crystal & space group & method & E_form [eV/atom] \\
\hline
hexagonal Ba2AuCuAs2 & P-6m2 & PET-MAD-S 1.6 (machine-learned potential) & -0.98 \\